Computed values

compound  case  functional  remark  energy of the initial state relative to the neutral passivated site alone and an electron at the conduction edge of Si0.75Ge0.25 [eV]
a Si dangling bond (backed by two O and one Si) near the interface of SiO2 on Si0.75Ge0.25(110) strained to Si  1.4 Å into the amorphous SiO2 from interface 1, total charge -1, reaction: Si-H → H in one of that atom's back bonds  HISS  one path at one site in one model; the bonds that change differ from those named; the reactants have a lower arrangement; the same calculation in HSE06 missed its lab check  2.69